Computed values

Q: What does DFT-PBEsol give for the band of the wag of CH2 bonded to C and Ir (mixed with the rock of CH3 bonded to C; 2 modes per cell) at the reacting site after the step ZnEt* → Zn* + Et* (earlier: ZnEt2 dissociates at its bond to Et) on bare Ir(111) surface (in-plane cell area of 1.0 nm²) (remark: such values missed their lab check in r2SCAN+rVV10; the product may have lower forms)?
A: The intensity-weighted mean harmonic frequency is 1100 cm⁻¹.

Q: What does hybrid DFT (HSE06) give for a Ga vacancy near the interface of SiO$_{2}$ on the polar faces of Al$_{0.25}$Ga$_{0.75}$N (3.9-Å depth in Al$_{0.25}$Ga$_{0.75}$N relative to interface 2, (000$\bar{1}$) (N-polar) Al$_{0.25}$Ga$_{0.75}$N face adjoining SiO$_{2}$, bonded to 4 N atoms) (remark: one site in one model; the defect moves or rebonds away from this site)?
A: The total spin magnetization in charge state +2 is 1 μ_B, the closest N–N distance across the vacancy at charge +2 is 1.41 angstrom and the Hirshfeld spin population of the most spin-polarized atom, N, charge state +2 is 0.58 μ_B.

Task: estimate the transition-state theory with Eckart tunneling on ωB97M-V//ωB97X-D3(BJ) result for the gas-phase reaction Mo(MeCp)(CO)(NO) + Si(OH)(OSiH3)3 → MoH(OSi(OSiH3)3)(MeCp)(CO)(NO) (second reactant: a molecular model of a lone silanol; surface modeled: silica) (remark: not checked against measurements; overstated, as the saddle lies below the reactants).
Answer: log10 k at 100 °C (high-pressure limit, k in cm³ molecule⁻¹ s⁻¹) -14.1, log10 k at 200 °C (high-pressure limit, k in cm³ molecule⁻¹ s⁻¹) -14.9, log10 k at 300 °C (high-pressure limit, k in cm³ molecule⁻¹ s⁻¹) -15.4 and log10 k at 400 °C (high-pressure limit, k in cm³ molecule⁻¹ s⁻¹) -15.7

Task: estimate the HSE06-D3(BJ)//r2SCAN+rVV10 result for the reaction Zn* + 2 F* + 2 HBr(g) → ZnBr2(g) + 2 HF(g) at the added Zn atom (originally bonded to 5 F) on ZnF$_{2}$(110) slab with one more ZnF$_{2}$ unit (surface area of 1.65 nm² per cell) (remark: r2SCAN+rVV10 missed its lab check on which materials etch).
Answer: net reaction energy per atom removed 0.33 eV